* zirconium pentatelluride (#63), (010) surface plane: r²SCAN+D4 WF 4.40 eV
* Ge1 Mg1 Ru1 (#62), (001) surface plane: r²SCAN+rVV10 WF 4.05 eV
* Al1 Co7 (#225), (110) surface plane: r2SCAN WF 4.53 eV
* GdPt2Zn3 (P6/mmm), (11-21) surface: r2SCAN WF 4.01 eV
* Ti2Ga (P63/mmc), (11-20) surface: r2SCAN WF 4.28 eV
* LaScSi3 (Cmcm), (001) surface: r²SCAN+rVV10 WF 3.70 eV
* Ca1 Pd4 Sb2 (#136), (201) surface plane: r2SCAN WF 4.23 eV
* NiCuBi2 (P-3m1), (11-21) surface, no spin: r2SCAN WF 4.33 eV
* Cu4 Sm3 Sn4 (#71), (114) surface plane: r2SCAN WF 3.93 eV
* ordered Mg1.5Zn1.5Ga4 (#71), (100) surface plane: r2SCAN WF 4.25 eV
* B1 Ti1 W1 (#63), (150) surface plane: r2SCAN WF 4.76 eV
* Co3 Si1 Sn5 (#12), (10-1) surface plane: r2SCAN WF 4.49 eV
* Y2Si (Cmcm), (021) surface: PBEsol WF 2.87 eV
* Ag1 Li2 Sn2 (#141), (116) surface plane: r²SCAN+rVV10 WF 4.14 eV
* Zr3ZnO (Cmcm), (010) surface: r2SCAN WF 3.51 eV
* Ba1 Sn3 (#194), (10-10) surface plane: r2SCAN WF 2.58 eV
* Co5 Ga4 Mn1 (#166), (01-12) surface plane: r2SCAN WF 4.45 eV
* Pt6 Si5 (#11), (100) surface plane: RPBE WF 4.47 eV
* spinel copper thiochromite, (100) surface plane: r2SCAN WF 5.84 eV
* Ni1 Sc2 Si3 (#69), (110) surface plane, ISPIN = 1: r2SCAN WF 4.24 eV
* O16 Sb1 Sn7 (#71), (010) surface plane: r2SCAN WF 5.43 eV
* L12-ordered Fe3Pt, (221) surface plane: r2SCAN WF 4.54 eV
* Ba2 Rh2 Sn1 (#15), (11-1) surface plane: r2SCAN WF 2.41 eV
* Cu1 In2 Li2 (#166), (01-18) surface plane: r2SCAN WF 3.62 eV
* Al5 Ba1 (#191), (21-32) surface plane: PBEsol WF 3.57 eV
* Al1 Y3 (#221), (111) surface plane: r2SCAN WF 3.49 eV
* C1 Nb3 (#59), (100) surface plane: r2SCAN WF 4.36 eV
* Ag4 Ba3 Cd4 (#71), (110) surface plane: r2SCAN WF 2.56 eV
* Al2 Ba1 Mg10 (#69), (001) surface plane: r2SCAN WF 3.80 eV
* Cu1 Te3 Y4 (#65), (201) surface plane: r²SCAN+rVV10 WF 3.24 eV
* Al2 Fe3 (#166), (10-11) surface plane: r2SCAN WF 4.28 eV
* Tb2PtAl4Si2 (I4/mmm), (114) surface: r2SCAN WF 4.30 eV